Computed values

With PET-OMat-S (machine-learned potential), we obtain for CoRuSi [P-62m, No. 189] an elastic constant C<sub>44</sub> of 92.82 GPa and a ν (Hill average) of 0.406. Calculations on InGaS3 [R3c] with PBEsol yield an elastic constant C<sub>44</sub> of 19.57 GPa, a ν (Hill average) of 0.358, an aggregate compressional wave velocity V<sub>P</sub> of 5.125 km s⁻¹, a v<sub>t</sub> (polycrystal) of 2.408 km s⁻¹ and an elastic Debye temperature θ<sub>D</sub> of 297.8 K. With PET-MAD-S 1.6 (machine-learned potential), we obtain for Si<sub>2</sub>SnC [P31m, No. 157] an elastic constant C<sub>44</sub> of 60.41 GPa, a highest zone-center phonon frequency of the computed cell of 828.5 cm-1, a ν (Hill average) of 0.242, an aggregate compressional wave velocity V<sub>P</sub> of 6.731 km s⁻¹, a v<sub>t</sub> (polycrystal) of 3.925 km s⁻¹ and an elastic Debye temperature θ<sub>D</sub> of 502.1 K. With EAM (force field), we obtain for Ni<sub>3</sub>Co<sub>2</sub>Fe [P4mm, No. 99] an elastic constant C<sub>44</sub> of 112.3 GPa, a ν (Hill average) of 0.322, an aggregate compressional wave velocity V<sub>P</sub> of 5.419 km s⁻¹, a v<sub>t</sub> (polycrystal) of 2.775 km s⁻¹ and an elastic Debye temperature θ<sub>D</sub> of 414.9 K. Calculations on Ni2GeSi [Pmm2] with MACE-MPA-0 (machine-learned potential) yield an elastic constant C<sub>44</sub> of 74.99 GPa, a ν (Hill average) of 0.344, an aggregate compressional wave velocity V<sub>P</sub> of 5.603 km s⁻¹, a v<sub>t</sub> (polycrystal) of 2.735 km s⁻¹ and an elastic Debye temperature θ<sub>D</sub> of 395.5 K. With MACE-MPA-0 (machine-learned potential), we obtain for CuSc<sub>3</sub>S<sub>3</sub>Se<sub>2</sub> [P-62m, No. 189] an elastic constant C<sub>44</sub> of 5.96 GPa and a ν (Hill average) of 0.409. Calculations on BiPdHf [I4mm, No. 107] with PET-OMat-S (machine-learned potential) yield an elastic constant C<sub>44</sub> of 21.62 GPa, a ν (Hill average) of 0.395, an aggregate compressional wave velocity V<sub>P</sub> of 3.019 km s⁻¹, a v<sub>t</sub> (polycrystal) of 1.260 km s⁻¹ and an elastic Debye temperature θ<sub>D</sub> of 151.2 K. Experimentally, LiTaO3 (R3c) has a C44 of 94 GPa (single crystal, 298 K, constant field), a Poisson's ratio of 0.207 (trigonal, 298 K, Hill average of measured adiabatic single-crystal elastic constants), a longitudinal speed of sound of 6.19 km/s, a transverse speed of sound of 3.514 km/s (trigonal, 298 K, Hill average of measured adiabatic single-crystal elastic constants) and a Debye temperature of 452 K (diffraction, tantalum-rich crystal, X-ray Debye-Waller factor). With PBE, we obtain for ferroelectric LiTaO3 [R3c] an elastic constant C<sub>44</sub> of 85.73 GPa, a ν (Hill average) of 0.221, an aggregate compressional wave velocity V<sub>P</sub> of 5.714 km s⁻¹, a v<sub>t</sub> (polycrystal) of 3.419 km s⁻¹ and an elastic Debye temperature θ<sub>D</sub> of 508.9 K. Calculations on Al4PAsSb2 [R3m] with MACE-MPA-0 (machine-learned potential) yield an elastic constant C<sub>44</sub> of 25.89 GPa, a ν (Hill average) of 0.311, a Vickers hardness predicted by an empirical model of 4.290 GPa, an aggregate compressional wave velocity V<sub>P</sub> of 5.278 km s⁻¹, a v<sub>t</sub> (polycrystal) of 2.764 km s⁻¹ and an elastic Debye temperature θ<sub>D</sub> of 312.6 K. With PET-OMAD-S (machine-learned potential), we obtain for Si<sub>3</sub>GeSn<sub>2</sub> [P3m1, No. 156] an elastic constant C<sub>44</sub> of 25.22 GPa. Calculations on In<sub>3</sub>P<sub>2</sub>Sb [P3m1, No. 156] with PET-MAD-S 1.6 (machine-learned potential) yield an elastic constant C<sub>44</sub> of 23.39 GPa, a ν (Hill average) of 0.300, a Vickers hardness predicted by an empirical model of 3.865 GPa, an aggregate compressional wave velocity V<sub>P</sub> of 4.188 km s⁻¹, a v<sub>t</sub> (polycrystal) of 2.236 km s⁻¹ and an elastic Debye temperature θ<sub>D</sub> of 243.3 K. Calculations on FeCrSeTe [P3m1, No. 156] with MACE-MPA-0 (machine-learned potential) yield an elastic constant C<sub>44</sub> of 33.18 GPa, a ν (Hill average) of 0.286, an aggregate compressional wave velocity V<sub>P</sub> of 3.448 km s⁻¹, a v<sub>t</sub> (polycrystal) of 1.888 km s⁻¹ and an elastic Debye temperature θ<sub>D</sub> of 233.3 K. With MACE-MPA-0 (machine-learned potential), we obtain for CdZn4S5 [R3m] an elastic constant C<sub>44</sub> of 21.87 GPa. Calculations on Ge<sub>3</sub>C [P3m1, No. 156] with PET-MAD-S 1.6 (machine-learned potential) yield an elastic constant C<sub>44</sub> of 52.24 GPa. Calculations on Cu<sub>3</sub>InO<sub>2</sub> [R-3m, No. 166] with WC yield an elastic constant C<sub>44</sub> of 2.30 GPa. With PET-MAD-S 1.6 (machine-learned potential), we obtain for Sn<sub>2</sub>CuPd [R3, No. 146] an elastic constant C<sub>44</sub> of 48.47 GPa, a highest zone-center phonon frequency of the computed cell of 219.6 cm-1 and a ν (Hill average) of 0.377.